An inhibitor layer of (diethylamino)trimethylsilane (bound by SiMe3(NEt2) → SiC7H18N* + ½ H2) on bare Cu(111) (1.48 nm² cell) was studied in optB88-vdW//r²SCAN+rVV10 (remark: r2SCAN+rVV10 missed its lab check on layers' densities and losses; the full layer is unfavourable at 200 °C and 100 Pa; this layer may not form), where its saturation coverage θ_sat (filled until no sites remain or further molecules gain over 0.5 eV less than the first) equals 2.0 molecules per nm². Within r²SCAN+rVV10, an inhibitor layer of HCOOH (bound by HCOOH + OH* → CHO2* + H2O) on amorphous Al2O3 with 7.2 OH per nm² (1.11 nm² cell) (remark: this method missed its lab check on layers' densities and losses; one patch of a glass that a learned potential made; sensitive to the site; the slab has a lower form) is found to have a saturation coverage θ_sat (filled until no sites remain or further molecules gain over 0.8 eV less than the first) of 4.5 molecules per nm². Within r²SCAN+rVV10, an inhibitor layer of butanethiol (bound by BuSH + OH* → C4H9S* + H2O) on hydroxylated monoclinic ZrO2(-111) facet bearing 4.5 bridging OH groups per square nanometer (1.33 nm² supercell) (remark: this method missed its lab check on layers' densities and losses) is found to have a saturation coverage θ_sat (filled until no sites remain or further molecules gain over 0.6 eV less than the first) of 3.0 molecules per nm². An inhibitor layer of butanethiol (bound by BuSH + OH* → C4H9S* + H2O) on wurtzite CoO(0001) with 5.7 bridging OH per nm² (a model of native cobalt oxide) (1.40 nm² supercell) was studied in optB88-vdW//r²SCAN+rVV10 (remark: r2SCAN+rVV10 missed its lab check on layers' densities and losses; this method nearly closes the oxide's gap), where its saturation coverage θ_sat (filled until no sites remain or further molecules gain over 1.0 eV less than the first) equals 5.7 molecules per nm². An inhibitor layer of ethanethiol (bound by EtSH → C2H5S* + ½ H2) on bare molybdenum(110) (1.54 nm² supercell) was studied in r²SCAN+rVV10 (remark: this method missed its lab check on layers' densities and losses), where its saturation coverage θ_sat (filled until no sites remain or further molecules gain over 2.0 eV less than the first) equals 5.9 molecules per nm². An inhibitor layer of 1,2,4-triazole (bound by triazole → C2H2N3* + ½ H2) on clean TiN (100) facet (1.78 nm² supercell) was studied in rev-vdW-DF2//r²SCAN+rVV10 (remark: r2SCAN+rVV10 missed its lab check on layers' densities and losses), where its saturation coverage θ_sat (filled until no sites remain or further molecules gain over 1.2 eV less than the first) equals 5.6 molecules per nm². Within r²SCAN+rVV10, an inhibitor layer of ethanol (bound by EtOH → C2H5O* + H*) on bare C54-TiSi2(001) (1.57 nm² cell) (remark: this method missed its lab check on layers' densities and losses; the slab has a lower form) is found to have a saturation coverage θ_sat (filled until no sites remain or further molecules gain over 1.2 eV less than the first) of 5.1 molecules per nm². An inhibitor layer of methanethiol (bound by MeSH + OH* → CH3S* + H2O) on a-HfO2 (6.7 OH/nm²) (1.19 nm² supercell) was studied in optB88-vdW//r²SCAN+rVV10 (remark: r2SCAN+rVV10 missed its lab check on layers' densities and losses; one patch of a glass that a learned potential made), where its saturation coverage θ_sat (filled until no sites remain or further molecules gain over 0.5 eV less than the first) equals 3.3 molecules per nm². Within RPBE//r²SCAN+rVV10, an inhibitor layer of pyridine (bound by pyridine → pyridine*) on bare ruthenium(0001) (1.57 nm² supercell) (remark: r2SCAN+rVV10 missed its lab check on layers' densities and losses) is found to have a saturation coverage θ_sat (filled until no sites remain or further molecules gain over 1.1 eV less than the first) of 3.2 molecules per nm². Within rev-vdW-DF2//r²SCAN+rVV10, an inhibitor layer of 3-hexyne (bound by hexyne → C6H9* + ½ H2) on bare tungsten(110) (1.48 nm² supercell) (remark: r2SCAN+rVV10 missed its lab check on layers' densities and losses) is found to have a saturation coverage θ_sat (filled until no sites remain or further molecules gain over 2.0 eV less than the first) of 3.4 molecules per nm². Within optB88-vdW//r²SCAN+rVV10, an inhibitor layer of methoxytrimethylsilane (bound by SiMe3(OMe) + H* → SiC3H9* + CH4O) on a-SiO2 (4.1 OH/nm²) (1.45 nm² supercell) (remark: r2SCAN+rVV10 missed its lab check on layers' densities and losses; one patch of a glass that a learned potential made; the slab has a lower form; this layer may not form) is found to have a saturation coverage θ_sat (filled until no sites remain or further molecules gain over 0.5 eV less than the first) of 2.8 molecules per nm². An inhibitor layer of butylphosphonic acid (bound by BuPO3H2 + OH* → PC4H10O3* + H2O) on Mo native oxide, modeled as a-MoO3 with 4.1 OH/nm² (1.46 nm² supercell) was studied in rev-vdW-DF2//r²SCAN+rVV10 (remark: r2SCAN+rVV10 missed its lab check on layers' densities and losses; one patch of a glass that a learned potential made; sensitive to the site; some protons have moved), where its saturation coverage θ_sat (filled until no sites remain or further molecules gain over 0.5 eV less than the first) equals 3.4 molecules per nm².